Calculated properties

| Compound | Space group | Theory | Result |
|---|---|---|---|
| Pd₂PuO₆ | P3̄1m, trigonal | r2SCAN | formation energy per atom -1.48 eV atom⁻¹ |
| SrMgCu₂Zn₂ | P3̄m1, trigonal | r2SCAN | minimum copper–zinc bond distance d_min 2.49 Å; minimum magnesium–copper bond distance d_min 2.79 Å; minimum strontium–zinc bond distance d_min 3.38 Å |
| FeGaF6 | R-3 | r2SCAN+U | Bader partial charge averaged over Fe sites 2.20 e; Bader partial charge averaged over Ga sites 2.24 e; Bader partial charge averaged over F sites -0.74 e |
| NiPdTe4 | P2/m | r2SCAN+rVV10 | unscreened Drude ħω_p 4.74 eV; lowest bare plasma energy over all polarisations 4.38 eV; lowest-energy plasmon 18.15 eV; plasmonic FOM (−Re ε/Im ε) at 633 nm 0.85; total solar absorptance of an opaque surface 29 %; visible light transmittance of a 10 nm film 23 % |
| LaRuGeSi | P2₁/m, monoclinic | r2SCAN | modulus of rigidity 59.1 GPa; tensile modulus 152 GPa; Poisson ratio 0.29; volumetric mass density 7.18 g/cm³; bulk modulus B 118 GPa; universal anisotropy index A^U 0.66 |
| KTlBeBr₄ | P2₁/m, monoclinic | r2SCAN+rVV10 shifted to the HSE06 gap | n(589 nm) nearly ⊥ bc 1.92; refractive index n_b at 589 nm 1.94; n (λ = 589 nm, E at 5° to c) 1.96 |
| CsTlHg2Cl6 | C2/c | r2SCAN+rVV10 | minimum mercury–chlorine bond distance d_min 2.35 Å; minimum thallium–chlorine bond distance d_min 3.09 Å; minimum cesium–chlorine bond distance d_min 3.37 Å |
| GeI₂ | P6₃mc, hexagonal | r2SCAN+rVV10 | modulus of rigidity 10.2 GPa; tensile modulus 25.8 GPa; Poisson ratio 0.26; volumetric mass density 5.08 g/cm³; bulk modulus B 17.2 GPa; universal anisotropy index A^U 1.1 |